First-principles data

crystal, case, method, remark, result
5-layer WSe2 with stacking sequence (AbA)(BcB)(CbC)(BcB)(CaC), "sites lettered from the bottom, anions in capitals", rev-vdW-DF2, not checked against measurements; sensitive to the choice of valence shells, interlayer binding energy per unit area per interface 22.79 meV/Å²
SiO2 on (1-100) 4H-SiC, Si atom (bonded to 3 C at 1.87 to 1.99 Å; 1.9 Å from the defect's centre; 1.8 Å into the 4H-SiC from the interface) at a C vacancy (charge 0; 3.7 Å into the 4H-SiC from the interface) in a stack, hybrid DFT (HSE06), one small model of the interface, q_IAO(Si) in the ground state 0.69 e
"restructured form of amorphous InGaZnO4 with OH, subsequently with OH swapped for Cl at 3.4/nm²", "recoil ejection of Zn from the surface, kick along the outward normal to the Zn atom, which has 3 Zn-O and 1 Zn-Cl bonds to the surface and lies 1.79 Å below the highest atom, 1.16 nm² cell at 0 K, one trajectory after a recoil of 14.59 eV, the departing fragment being the kicked atoms with any ligands that hung on them, less any that have broken away", r2SCAN molecular dynamics, a learned potential made the glass, decelerating force on the departing fragment at 66.41 fs 2.40 eV/Å; decelerating force on the departing fragment at 81.41 fs 1.57 eV/Å; decelerating force on the departing fragment at 96.41 fs 1.78 eV/Å; decelerating force on the departing fragment at 114.41 fs 1.87 eV/Å; decelerating force on the departing fragment at 135.41 fs 1.72 eV/Å; decelerating force on the departing fragment at 165.41 fs -1.36 eV/Å
gas-phase formation of Nb(CH3)3ClI and HCl from Nb(CH3)3Cl2 and HI by protonolysis, -, ωB97X-D3(BJ), -, newly formed Nb–I bond distance in product 1 2.67 Å; Mayer bond order between the newly bonded Nb and I atoms in the first product 1.24; Hirshfeld atomic charge of niobium in product 1 0.76 e; distance between the newly bonded H and Cl atoms in the second product 1.28 Å; Mayer bond order of the new H-Cl bond in the second product 0.99
amorphous In-Ga-Zn oxide (In:Ga:Zn = 1:4:1), "O atom (bonded to 2 In and 2 Ga; 2.70 Å from the defect) at an O vacancy holding one H (charge -1; as H on metal; the missing O was bonded to 1 In and 3 Ga; nearest metals Ga at 1.8 Å, Ga at 2.0 Å, In at 2.5 Å, Ga at 2.5 Å and Ga at 3.1 Å)", HSE06 on r2SCAN geometries, "such values missed their lab check; a learned potential made the glass; metals trap two of the electrons, and in HSE06 such forms are almost never as stable as charge +1", nuclear quadrupole coupling constant C_Q of ¹⁷O -3.14 MHz
zinc-blende aluminum arsenide, "Be_{Al}-H_{i} complex, charge 0, atom: As with 1 H at 1.53 Å and 3 Al at 2.47 Å, 1.5 Å from the defect", DFT (r2SCAN), -, ground-state Bader charge of As -1.12 e; Δq_Bader(As) relative to the pristine bulk 0.87 e
CHCCHCHCCH2C* + O* -> CCH2CCHCHCC* + OH* on Ir (100), -, rev-vdW-DF2, not checked against measurements, energy of reaction with all species adsorbed separately 0.26 eV
"GaN(10-10) whose top Ga and N atoms carry one OH and one H respectively, after Br has displaced 2.0 OH per nm²", 0.99 nm² cell, r2SCAN+rVV10, -, mean Bader charge of added Br bonded to 1 Ga -0.56 e; average Br–Ga distance for added Br with 1 bonded Ga neighbours 2.339 Å
Cl-covered Si(001)-2×1, "reaction P(SiH3)3(g) + Cl* → P(SiH3)2* + SiH3Cl(g) (exchange with a surface group; the two bonds swap partners) at a surface Si atom, 2.36 nm² cell", HSE06-D3(BJ)//r2SCAN+rVV10, not checked against measurements; includes a rearrangement after desorption, ΔE for desorption of the volatile product -0.20 eV
gas-phase reaction between Mo(N(CH3)2)4 and Al(CH3)3 that forms Mo(N(CH3)2)3(CH3) and Al(N(CH3)2)(CH3)2, -, transition-state theory with Eckart tunneling on PBE0-D3(BJ)//ωB97X-D3(BJ), "not checked against measurements; overstated, as the saddle lies below the reactants", log10 of the high-pressure-limit rate constant (cm³ molecule⁻¹ s⁻¹) at 100 °C -16.1; log10 of the high-pressure-limit rate constant (cm³ molecule⁻¹ s⁻¹) at 200 °C -15.8; log10 of the high-pressure-limit rate constant (cm³ molecule⁻¹ s⁻¹) at 300 °C -15.6; log10 of the high-pressure-limit rate constant (cm³ molecule⁻¹ s⁻¹) at 400 °C -15.4
additional nickel atom in the amorphous Si4O5N2 matrix, Fermi level at mid-gap, DD-PBE0 on r2SCAN geometries, not checked against measurements; a learned potential made the glass, energetically favored charge state 1 e
amorphous oxide of In and Zn in the atomic ratio 2:1, "Zn atom (bonded to 4 O; 3.65 Å from the defect) (the lower in coupling of 2 such) at an O vacancy (charge +2; the missing O was bonded to 1 In and 3 Zn; nearest metals Zn at 1.9 Å, Zn at 2.3 Å, Zn at 2.4 Å, In at 2.5 Å and In at 3.3 Å)", HSE06 on r2SCAN geometries, "such values missed their lab check; a learned potential made the glass; the sign means little, as η is near 1", electric quadrupole interaction constant C_Q(⁶⁷Zn) 14.4 MHz